First-principles data

La2PtCu3 (space group Pmm2, orthorhombic)
functional: r2SCAN
DOS(EF) (with SOC): 0.71 per eV per atom
SOC-corrected cohesive energy: 4.59 eV/atom